DFT results

r2SCAN+rVV10 run on Im-3m Na(100) on Pbcn FeAl3Si2(001) finished: interface separation energy = 1.63 J/m², minimum distance across the interface d_min = 3.05 Å, contact potential difference Φ(Na) − Φ(FeAl3Si2) = -2.01 eV
r2SCAN meta-GGA run on Pd7AuAs2 (space group I4/mmm) finished: average volume per atom = 16.2 Å^3/atom
r2SCAN+rVV10 with HSE06 band edges run on vertical WS2/Sb2Te3 heterostructure of monolayers finished: conduction band lineup (WS2 measured from Sb2Te3) = 0.677 eV
HSE06 hybrid DFT run on K2HfO3 (space group Pnma) finished: calculated band gap = 5.20 eV
r2SCAN+rVV10 with HSE06 band edges run on CuTe (001)/Cu2CdSnS4 (001) stack (remark: this method failed a lab check: a barrier's change between two metals on one substrate) finished: n-type Schottky barrier = 0.533 eV, p-type Schottky barrier = 0.537 eV
r2SCAN+rVV10 with HSE06 band edges run on MgCu2 (111)/Sr2In2O5 (100) stack (remark: this method failed a lab check: a barrier's change between two metals on one substrate) finished: n-type Schottky barrier = 0.206 eV, p-type Schottky barrier = 2.09 eV
r2SCAN with HSE06 band edges run on film of Ti on AlGaAs2 (110) (remark: this method failed a lab check: a barrier's change between two contacts on one III–V crystal; this method failed a lab check: a barrier's change between two nitrides or other such compounds on Si or Ge) finished: n-type Schottky barrier = 0.753 eV, p-type Schottky barrier = 0.987 eV
r2SCAN+rVV10 with HSE06 band edges run on La3TaO7 (100)/Ag2O3 (010) interface finished: valence band lineup (La3TaO7 measured from Ag2O3) = 0.490 eV, conduction band lineup (La3TaO7 measured from Ag2O3) = 3.72 eV
r2SCAN+rVV10 run on La2Si2O7 (001) covered by GaAs (100), lattice match 2 finished: interface separation energy = 0.760 J/m², minimum distance across the interface d_min = 1.92 Å, interface dipole potential = 1.25 eV
r2SCAN+rVV10 with HSE06 band edges run on Ca3AsN (110)/ZnO (0001)A interface finished: valence band lineup (Ca3AsN measured from ZnO) = 2.10 eV, conduction band lineup (Ca3AsN measured from ZnO) = 1.21 eV
r2SCAN+rVV10 with HSE06 band edges run on Mo (111)/InSe monolayer (remark: the sheet didn't stay whole; this method failed a lab check: a barrier's change between two contacts, against spectra) finished: n-type Schottky barrier = 1.01 eV, p-type Schottky barrier = 1.41 eV
r2SCAN+rVV10 run on P63/mmc Hf3Al3C5(0001) on I4/mmm NbPd3(001) finished: interface separation energy = 3.93 J/m², minimum distance across the interface d_min = 2.41 Å, contact potential difference Φ(Hf3Al3C5) − Φ(NbPd3) = -1.11 eV
r2SCAN+rVV10 run on Pm-3m YPt3(100) on Fm-3m VN(100) finished: interface separation energy = 2.65 J/m², minimum distance across the interface d_min = 2.12 Å, contact potential difference Φ(YPt3) − Φ(VN) = 1.55 eV
r2SCAN+rVV10 with HSE06 band edges run on MgI2 (0001)/Si (111) interface finished: valence band lineup (MgI2 measured from Si) = -1.91 eV, conduction band lineup (MgI2 measured from Si) = 1.12 eV
r2SCAN+rVV10 run on WSe2 (0001) covered by CuAlSe2 (101) finished: interface separation energy = 0.231 J/m², minimum distance across the interface d_min = 3.38 Å, interface dipole potential = -0.0331 eV
r2SCAN+rVV10 run on cubic TaN (100) covered by Ni3P (100) finished: interface separation energy = 3.31 J/m², minimum distance across the interface d_min = 1.91 Å, contact potential difference Φ(Ni3P) − Φ(TaN) = 1.69 eV